Computed values

Cu(111) (clean surface), surface Cu atom (bonded to 9 Cu, and to F of the adsorbate; 0.1 Å above the adsorbate-free surface's top heavy atom; one of 7 alike) beside the adsorbed product of the step MoF6 → MoF5* + F*, surface concentration Γ = 1.14 nm⁻² by r²SCAN ΔSCF on r²SCAN+rVV10 geometries (remark: its lab check passed, but had no case like this; may be in another magnetic state; the product may have lower forms) => EB(Cu 2p3/2) (EF = 0, calibrated to one experimental line) 931.92 eV, XPS chemical shift of Cu 2p3/2 from the substrate component -0.88 eV, initial-state contribution to the substrate-referenced copper 2p3/2 binding-energy shift -0.50 eV, core-hole screening contribution to the Cu 2p3/2 BE shift relative to the substrate signal -0.38 eV